gaseous IF2, name: iodine difluoride by ωB97X-D3(BJ) → I-F distance (center to ligand) 1.960 Å, F-I-F angle 160 degrees